Relaxed structures from a DFT study of an As dangling bond (backed by one Al, one Ga and one In) near the interface of Al2O3 on As-terminated In0.5Ga0.5As(001)

They can include metastable forms and reference structures, such as a clean host or a free molecule. Learned potentials proposed many of the starting structures, and made any amorphous part.

A reaction's end (Al58As56FGa24H5In24O81), relaxed in r2SCAN:
249
Lattice="11.849 0 0 0 11.7451 0 -0.5169 -0.4714 31.2563" pbc="T T T"
As 0.89 0.693 0.205
As 7.979 2.012 0.185
As 8.117 7.757 0.233
As 4.173 4.746 0.259
H 5.282 5.771 0.433
As 10.676 4.89 0.453
As 0.705 6.546 0.552
As 3.442 9.337 0.635
As 9.609 9.706 0.618
In 11.813 2.755 1.537
In 5.787 8.744 1.535
Ga 2.642 11.471 1.583
Ga 8.532 0.011 1.722
In 5.762 2.943 1.653
Ga 2.651 5.743 1.938
Ga 9.007 5.979 1.873
In 11.693 8.655 1.897
As 4.116 1.324 2.984
As 10.089 1.403 3.1
As 7.403 4.431 3.102
As 4.201 7.23 3.205
As 7.255 10.194 3.196
As 1.425 4.12 3.292
As 1.406 10.164 3.316
As 10.137 7.328 3.524
In 5.659 -0.051 4.62
Ga 8.705 2.857 4.567
Ga 2.867 2.742 4.66
In 5.736 5.738 4.683
Ga 2.817 8.674 4.687
In 11.596 11.657 4.664
In 11.728 5.667 4.756
Ga 8.652 8.792 4.766
As 1.435 1.326 6.123
As 7.319 1.401 6.071
As 4.135 10.196 6.147
As 4.181 4.23 6.153
As 10.03 4.265 6.154
As 1.454 7.213 6.162
As 7.295 7.259 6.159
As 10.042 10.223 6.2
Ga 8.671 -0.039 7.584
In 5.77 2.812 7.649
In 11.689 2.816 7.58
Ga 2.807 5.731 7.581
Ga 8.684 5.794 7.594
In 5.727 8.739 7.633
In 11.67 8.698 7.605
Ga 2.764 11.626 7.624
As 4.131 1.356 9.106
As 10.066 1.377 9.05
As 1.419 4.306 9.053
As 7.338 4.34 9.097
As 4.136 7.213 9.05
As 10.045 7.253 9.084
As 1.407 10.168 9.1
As 7.336 10.234 9.07
In 11.647 -0.083 10.539
Ga 2.76 2.852 10.539
Ga 8.741 2.868 10.502
In 11.644 5.75 10.515
Ga 2.773 8.649 10.518
Ga 8.697 8.777 10.538
In 5.751 -0.085 10.58
In 5.714 5.797 10.568
As 1.344 1.444 12.011
As 7.371 1.453 11.985
As 4.119 4.307 12.044
As 10.102 4.262 12.026
As 1.368 7.212 11.991
As 7.3 7.319 11.998
As 4.17 10.095 11.96
As 10.078 10.219 12.047
Ga 2.747 -0.143 13.26
Ga 8.7 5.806 13.33
Ga 8.751 0.048 13.463
In 5.803 2.903 13.5
Ga 2.678 5.733 13.477
In -0.167 8.709 13.493
In 5.746 8.742 13.596
In -0.207 2.85 13.66
As 4.169 1.242 14.679
As 1.397 10.319 14.827
As 7.381 4.488 14.936
As 3.976 7.226 14.933
As 10.003 7.183 14.854
As 7.439 10.345 14.916
As 10.015 1.414 15.184
As 1.421 4.315 15.166
Ga 2.809 2.477 16.283
Ga 8.817 8.809 16.297
Ga 2.828 8.965 16.319
In 5.644 -0.105 16.362
In 5.682 5.886 16.377
Ga 8.605 3.043 16.543
In 11.527 5.843 16.517
In -0.181 -0.13 16.622
As 4.651 3.656 17.542
As 6.649 8.024 17.555
As 0.741 8.051 17.551
As 2.107 0.603 17.686
As 6.605 2.041 17.733
As 10.625 9.517 17.92
As 4.741 9.673 17.885
As 10.002 4.556 18.26
H 7.88 10.71 18.283
H 8.441 11.212 18.283
F 9.931 0.944 18.391
H 1.052 7.762 19.004
Al 3.101 3.878 19.447
O 1.503 4.667 19.678
O 6.894 5.812 19.812
O 0.012 2.048 19.873
Al -0.097 3.818 19.866
Al 1.531 1.076 19.973
Al 6.937 7.744 19.967
Al 10.263 1.245 20.056
Al 7.265 1.809 20.123
Al 8.65 5.639 20.054
O 6.886 9.501 20.244
O 4.395 0.269 20.4
O 2.771 2.419 20.443
O 8.922 2.403 20.372
O 3.853 5.101 20.541
O 8.74 7.418 20.518
Al 5.521 10.719 20.492
O 7.048 0.128 20.672
Al 8.233 10.539 20.652
O 9.757 11.42 20.677
O 5.899 2.729 20.819
Al 5.5 5.653 20.88
Al 4.351 1.822 20.998
Al 2.161 5.799 21.036
O 1.111 -0.136 21.122
O 5.464 7.414 21.088
O 2.661 7.486 21.382
O 11.187 3.903 21.57
O 8.723 4.843 21.639
O 0.424 6.385 21.55
Al 9.761 8.228 21.842
O -0.362 8.871 21.839
Al 9.366 3.157 22.046
Al 4.177 8.248 22.002
O 4.734 9.961 21.979
O 8.905 9.745 22.115
Al 0.642 10.412 22.235
O 10.357 1.406 22.253
Al 1.082 7.868 22.328
O 6.21 5.053 22.413
Al 6.14 3.263 22.542
O 1.961 4.74 22.513
O 4.246 2.628 22.617
Al 0.136 5.048 22.642
Al 9.792 11.384 22.553
O 7.766 2.478 22.666
Al 7.89 5.796 22.933
O 1.907 9.429 22.957
Al 2.669 3.288 23.097
O 9.303 7.013 23.083
Al 11.324 2.144 23.501
Al 4.823 10.932 23.532
O 11.323 11.029 23.477
O 1.221 2.404 23.553
O 5.891 0.736 23.671
O 4.092 7.675 23.707
O 10.075 3.336 23.783
O 8.561 -0.09 23.851
Al 7.525 1.336 23.982
O 1.272 7.343 24.037
O 3.549 0.475 24.132
O 7.037 7.032 24.204
O 6.022 3.138 24.348
O 6.195 9.993 24.305
O 8.187 4.863 24.449
O -0.311 5.247 24.352
Al 4.634 1.883 24.492
Al 2.584 8.592 24.5
Al 8.762 7.475 24.736
O 3.225 3.291 24.804
Al 5.375 7.167 24.799
O 3.797 9.934 24.79
Al 7.87 10.286 24.851
O 9.088 9.11 24.973
Al 9.907 4.638 25.076
Al -0.29 -0.334 25.198
O -0.318 1.479 25.174
Al 6.609 4.578 25.164
Al 0.855 6.185 25.298
Al 1.416 2.311 25.412
O 5.089 5.483 25.354
Al 2.989 -0.377 25.635
O 7.978 1.627 25.718
O 1.233 10.698 25.739
Al 3.609 4.613 25.942
O 9.652 6.494 25.93
Al 5.4 9.854 25.941
O 2.459 5.875 25.972
O 2.434 1.193 26.34
O 4.974 1.853 26.294
O 5.348 8.093 26.322
O 2.235 8.437 26.27
O 10.232 -0.13 26.379
Al 9.701 1.664 26.435
O 0.944 3.597 26.417
O 9.843 3.52 26.473
O 7.136 10.299 26.511
Al 6.624 2.225 26.719
O 6.781 4.002 26.79
O 0.314 6.706 26.902
O 4.384 11.01 26.864
Al 10.543 7.432 27.235
O 11.133 9.128 27.239
Al 1.095 9.511 27.257
O 3.549 3.786 27.531
Al 2.132 6.982 27.472
Al 3.528 1.953 27.569
Al 10.624 10.73 27.88
Al 5.191 7.566 28.042
Al 1.071 3.565 28.13
Al 7.741 9.914 28.132
O 3.81 6.468 28.246
O 8.459 8.315 28.176
O 9.455 1.817 28.254
Al 9.681 3.622 28.277
O 0.472 11.063 28.28
O 6.959 1.908 28.386
Al 6.74 4.76 28.38
O 6.564 6.505 28.437
O 1.763 8.422 28.617
Al 4.773 11.109 28.625
O 1.885 2.047 28.683
O 9.089 10.975 28.696
O 11.316 4 28.808
O 8.449 4.825 28.792
O 1.66 5.196 28.801
O 10.339 6.657 28.844
O 4.685 9.085 28.812
O 4.5 1.232 28.906
Al 3.586 4.843 29.032
O 6.586 11.035 28.957
Al 8.074 0.692 29.116
Al 8.437 6.772 29.075
O 2.974 10.982 29.181
Al 1.539 0.363 29.325
O 5.453 3.988 29.281
Al -0.122 5.639 29.44
Al 3.032 9.228 29.571
Al 5.74 2.237 29.662
H 9.522 9.443 30.449
